Crystal	Case	Functional	Remark	Result
otherwise clean GaN(10-10)	reaction NH3(g) + Cl* → NH2* + HCl(g) (exchange with a surface group; the molecule's H atom bonds to the surface group's Cl atom, and the rest of the molecule stays on the surface) at a surface Ga atom, a neighbouring N bears H, 1.32 nm² cell	HSE06-D3(BJ)//r2SCAN+rVV10	not checked against measurements; a higher saddle may lie on the way; the barrier may be largely the molecule's release from another site	surface reaction barrier from the adsorbed reactant, E_act 2.98 eV; apparent barrier referenced to separated reactants 1.09 eV; reverse activation energy from the adsorbed products 0.19 eV; overall kinetic barrier for reaction and desorption (largest cumulative climb between any state and a later one) 3.44 eV
(0001) surface of β-Si₃N₄ covered with NH₂ (6.0 nm⁻²) and NH (6.0 nm⁻²)	reaction N-H* + PO(OMe)3 → N-PO(OMe)2* + MeOH (first ligand exchange), lateral cell size 1.50 nm²	r2SCAN+rVV10	this method missed its lab check on barriers	E(TS) − E(adsorbed reactants) 1.65 eV; E(TS) − E(separated reactants) 0.96 eV; reverse activation energy relative to the adsorbed products 1.62 eV; overall kinetic barrier (largest E_later − E_earlier over all pairs of states, counting desorption) 1.65 eV